Simulation summary

According to r²SCAN+rVV10, the reaction Al* + 3 F* + 3 CH4(g) → Al(CH3)3(g) + 3 HF(g) at the added Al atom (originally bonded to 5 F) on α-AlF3(01-12) with one added AlF3 unit (1.92 nm² cell) (remark: this method missed its lab check on which materials etch) has an overall reaction energy per atom removed of 9.48 eV.

At the RPBE//r²SCAN+rVV10 level, the etch reaction HfF4(s) + 2 PMe3(g) → HfF4(PMe3)2(g) of bulk HfF4 crystal in C2/c (remark: only r2SCAN+rVV10 has a lab check's verdict) shows an overall reaction energy per atom removed of -0.27 eV.